DFT results

phonons at Γ and the response to a field (r²SCAN+rVV10) gives Zn2MgSe3 [#44] a static dielectric constant εs (AMSET input) of 8.3 and an effective polar phonon energy of 34 meV. phonons at Γ and the response to a field (r²SCAN) predicts that Mo2Ba3O9 [#167] has a static dielectric constant εs (AMSET input) of 17.7 and an effective polar phonon energy of 42 meV.